rhombohedral InAuSb2 (#160)
functional: PET-OMat-S (machine-learned potential)
VRH shear modulus G: 6.49 GPa
polycrystalline Young's modulus (Hill): 18.54 GPa
C11: 60.40 GPa
C12: 37.54 GPa
C13: 36.28 GPa
C33: 51.74 GPa

PbSiGe2 (P-4m2)
functional: SevenNet-l3i5 (machine-learned potential)
VRH shear modulus G: 19.77 GPa
polycrystalline Young's modulus (Hill): 53.81 GPa
C11: 93.79 GPa
C12: 46.68 GPa
C13: 52.95 GPa
C33: 87.17 GPa

In2GaAlO6 (R3)
functional: SevenNet-l3i5 (machine-learned potential)
VRH shear modulus G: 77.76 GPa
polycrystalline Young's modulus (Hill): 201.1 GPa
C11: 317.4 GPa
C12: 143.8 GPa
C13: 86.24 GPa
C33: 228.6 GPa

monoclinic NiVSbO6 (#9)
functional: SevenNet-l3i5 (machine-learned potential)
remark: not the ground state
VRH shear modulus G: 24.34 GPa
polycrystalline Young's modulus (Hill): 61.36 GPa
Voigt-Reuss-Hill Poisson ratio ν_VRH: 0.261
longitudinal sound velocity v_l (polycrystalline): 4.282 km/s
polycrystalline transverse sound velocity: 2.437 km/s
elastic-constant Debye temperature T_D: 328.9 K

Ga2PAs (Cm), on the lattice of In2PAs
functional: PET-OMat-S+D3(BJ) (machine-learned potential)
VRH shear modulus G: 32.61 GPa
polycrystalline Young's modulus (Hill): 62.98 GPa
Voigt-Reuss-Hill Poisson ratio ν_VRH: -0.034
longitudinal sound velocity v_l (polycrystalline): 4.093 km/s
polycrystalline transverse sound velocity: 2.941 km/s
elastic-constant Debye temperature T_D: 315.6 K

rhombohedral ordered InTe0.5Se0.5 (#160)
functional: PBE+D3
remark: doubtful
VRH shear modulus G: 12.50 GPa
polycrystalline Young's modulus (Hill): 32.18 GPa
C11: 55.25 GPa
C12: 17.70 GPa
C13: 13.72 GPa
C33: 33.63 GPa

tetragonal In2GaAs3 (#119), on the lattice of In2GaP3
functional: PBE
VRH shear modulus G: 29.03 GPa
polycrystalline Young's modulus (Hill): 78.47 GPa
C11: 134.8 GPa
C12: 52.56 GPa
C13: 75.96 GPa

orthorhombic Ni3Zn3In2 (#25)
functional: MACE-MPA-0 (machine-learned potential)
VRH shear modulus G: 31.39 GPa
polycrystalline Young's modulus (Hill): 85.05 GPa

trigonal CdZn5SeTe5 (#156)
functional: Stillinger-Weber (force field)
VRH shear modulus G: 21.66 GPa
polycrystalline Young's modulus (Hill): 57.21 GPa
C11: 80.39 GPa
C12: 39.12 GPa
C13: 37.28 GPa
C33: 90.74 GPa

tetragonal ordered Cs0.5K0.5SnBr3 (#123)
functional: SevenNet-l3i5 (machine-learned potential)
VRH shear modulus G: 7.48 GPa
polycrystalline Young's modulus (Hill): 19.88 GPa
C11: 42.49 GPa
C12: 8.02 GPa
C13: 7.81 GPa
C33: 42.31 GPa

orthorhombic W2SO9 (#65)
functional: SevenNet-0 (machine-learned potential)
VRH shear modulus G: 110.0 GPa
polycrystalline Young's modulus (Hill): 272.8 GPa

trigonal TaSiC2 (#156)
functional: PET-OMat-S (machine-learned potential)
VRH shear modulus G: 68.33 GPa
polycrystalline Young's modulus (Hill): 183.5 GPa
C11: 341.0 GPa
C12: 109.1 GPa
C13: 118.6 GPa
C33: 377.7 GPa